Simulation summary

When a surface Ta atom (bonded to H and 10 Ta, and to Si of the adsorbate; 0.1 Å above the adsorbate-free surface's top heavy atom; Ta-Ta 2.85 to 3.37 Å, Ta-adsorbate Si 2.93 Å; one of 2 alike) beside reacted Si2H6 (split into H2Si2 (on Ta) and 4 × H (on Ta)) on bare Ta(110) (coverage 0.81 per nm²) is calculated with r2SCAN+rVV10 (remark: other products may be lower), the internuclear distance of the tantalum-hydrogen bond is 2.05 Å.